The reaction SiHCl2* → SiHCl* + Cl* (decomposition of an adsorbed fragment; the group's Cl moves to a surface Ge atom that is bonded to its site, and its Si atom bonds to a surface Ge atom that is bonded to its site) at neighbouring atoms of two dimers in one row (Ge-SiHCl2 and Ge-H) on Ge(001)-(2×1), bare except at the reaction site (in-plane supercell area 2.56 nm²) was studied in transition-state theory on rev-vdW-DF2//r2SCAN+rVV10 (remark: r2SCAN+rVV10 missed its lab check on barriers; a state with two lone dangling bonds may have a lower, spin-polarized form; the reference surface relaxed to a lower form), where its log10 of the rate constant of crossing the barrier in s⁻¹ (300 °C) equals 5.5, its log10 of the rate constant of crossing the barrier in s⁻¹ (400 °C) equals 6.5 and its log10 of the rate constant of crossing the barrier in s⁻¹ (500 °C) equals 7.3.

The etch step (*O)2Si(CH3)2 + HF(g) + H2O(g) → (*O)2SiF(CH3) + CH4(g) + H2O(g) (HF replacing CH3, with H2O as the proton's relay) on amorphous SiO2 with 4.1 Si-CH3 per nm² (at the Si that starts bonded to O at 1.64, O at 1.65, C at 1.84 and C at 1.85 Å, whose 1.85 Å bond breaks, 1.45 nm² cell) was studied in transition-state theory on RPBE//r2SCAN+rVV10 (remark: r2SCAN+rVV10 missed its lab check on barriers; may include the release of crowding strain; one patch of a glass that a learned potential made; one site of one small amorphous model), where its log10 of the rate constant of crossing the barrier in s⁻¹ (from the adsorbed state, 25 °C) equals -29.6, its log10 of the rate constant of crossing the barrier in s⁻¹ (from the adsorbed state, 250 °C) equals -12.5 and its log10 of the rate constant of crossing the barrier in s⁻¹ (from the adsorbed state, 600 °C) equals -3.4.

Within transition-state theory on r2SCAN+rVV10, the etch step (*N)Si(OH)3 + H2O(g) + H2O(g) → *NH + H2O(g) + Si(OH)4(g) (H2O breaking the last Si-N back bond, with a second H2O as the proton's relay; once the site has reacted with 2 H2O) on β-Si3N4(0001) with 6.0 NH2 and 6.0 NH per nm² (1.50 nm² cell) (remark: this method missed its lab check on barriers) is found to have a log10 of the rate constant of crossing the barrier in s⁻¹ (from the adsorbed state, 25 °C) of -18.0, a log10 of the rate constant of crossing the barrier in s⁻¹ (from the adsorbed state, 250 °C) of -4.8 and a log10 of the rate constant of crossing the barrier in s⁻¹ (from the adsorbed state, 600 °C) of 2.3.